{"compound": "GaAu2AgSc4", "space_group": "R-3m", "method": "r²SCAN", "real part of the relative permittivity at 633 nm": 2.3, "imaginary part of the dielectric constant at a wavelength of 633 nm": 11}
{"compound": "Bi2ZnPt7P2", "space_group": "I4/mmm", "method": "r²SCAN", "computed E_gap [eV]": 0.00}
{"compound": "SrMg7Ag5", "space_group": "Imm2", "method": "r²SCAN", "shortest Ag–Ag distance [Å]": 2.81, "closest Mg–Ag contact distance [Å]": 2.82, "shortest Mg–Mg distance [Å]": 2.99, "closest Sr–Mg contact distance [Å]": 3.32}
{"compound": "Mg5Ag4Bi", "space_group": "P4/mmm", "method": "r²SCAN", "interband imaginary permittivity ε″ at 3 eV": 4.5, "interband imaginary permittivity ε″ at 5 eV": 2.8}